With GGA-PBEsol, we obtain for tetragonal Cu$_2$Ga$_2$La [I4/mmm] a density of states within about 0.2 eV of the Fermi energy of 0.588 states/eV per atom, a c$_{11}$ of 170.7 GPa, a c$_{12}$ of 41.23 GPa, a c$_{13}$ of 78.95 GPa, a c$_{33}$ of 122.4 GPa and a c$_{44}$ of -2.85 GPa. Calculations on rhombohedral ordered Mg$_{0.5}$Hg$_{0.5}$O [R-3m] (+2% uniaxial strain along [1-100]) with GGA-PBEsol (remark: without LO-TO splitting) yield a highest optical phonon frequency at Γ of 662 cm-1. Calculations on gamma-InSe [R3m] (-2% biaxial strain in the (0001) plane) with HSE06+D3(BJ) yield a volume per atom of 27.4 A^3/atom. With HSE, we obtain for YAl2 [P6/mmm] a density of states within about 0.2 eV of the Fermi energy of 0.327 states/eV per atom and a mean magnitude of the group velocity on the Fermi surface of 7.018 10⁵ m/s. With GGA-PBEsol, we obtain for TiSnSe4 [P2221] a hole effective mass m$_h$* harmonically averaged over directions of 1.101 m0, a modulus of rigidity (Hill average) of 8.41 GPa, a VRH Young's modulus of 21.34 GPa, a polycrystalline Poisson's ratio ν (Hill average) of 0.268 and a longitudinal wave velocity of the polycrystalline aggregate of 2.368 km/s. Calculations on tetragonal NiPdSn [I4/mmm] with GGA-PBEsol yield a min. optical phonon freq. at Γ (imag. as negative) of 77.61 cm-1. Calculations on tetragonal Al$_2$Ru$_3$Ta [P4/mmm] with r²SCAN yield a density of states within about 0.2 eV of the Fermi energy of 0.350 states/eV per atom. Calculations on Al5AsSb4 [R3m] with AM05 yield a hole effective mass m$_h$* harmonically averaged over directions of 0.191 m0.